LaBiZnO4 (#129) by r2SCAN+rVV10 => E_form -2.16 eV per atom
TiNbNi2 (#14) by r²SCAN => E_form -0.32 eV per atom
GaTi3O6 (#122) by r2SCAN+U => E_form -2.86 eV per atom
MoMn3AlAs4 (#6) by r2SCAN+rVV10 => E_form -0.34 eV per atom
MnFeSe2I (#11) by r2SCAN+rVV10 => E_form -0.57 eV per atom
TiCrIr2 (I4/mmm) by PBEsol => E_form -0.48 eV per atom
Hf2TaC2N (#156) by r²SCAN => E_form -1.19 eV per atom
Ba2Sr5Ta4V2O21 (#155) by r²SCAN => E_form -3.23 eV per atom
GaRuO4 (#109) by HSE06 => E_form -1.30 eV per atom
K3BI6 (#12) by r²SCAN => E_form -1.03 eV per atom
Ni2NbSi (#31) by r²SCAN => E_form -0.56 eV per atom
BiScTe3 (#12) by r2SCAN+rVV10 => E_form -0.81 eV per atom
ScRuTe3 (#11), spin-paired calculation by r2SCAN+rVV10 => E_form -0.76 eV per atom
Co4Sn5 (#12) by r²SCAN => E_form 0.06 eV per atom
FeRh7Bi16 (P1) by r2SCAN+rVV10 => E_form -0.16 eV per atom
ZnSn2As2 (#141) by r2SCAN+rVV10 => E_form -0.14 eV per atom
BeRh2SiS6 (P21/c), no spin by r2SCAN+rVV10 => E_form -0.70 eV per atom
MnFeSi4 (P4/mmm) by r²SCAN => E_form -0.22 eV per atom
Bi10Fe8O27 (#8) by r2SCAN+U => E_form -1.49 eV per atom
MnRhZrO5 (#2) by r2SCAN+U => E_form -2.34 eV per atom
Co5Ni2 (C2/m) by r²SCAN => E_form 0.00 eV per atom
NiInC (Pm) by r²SCAN => E_form -0.08 eV per atom
ZrOs3B2 (#191) by r²SCAN => E_form -0.37 eV per atom
CsSr4YAs4 (#9) by r²SCAN => E_form -1.30 eV per atom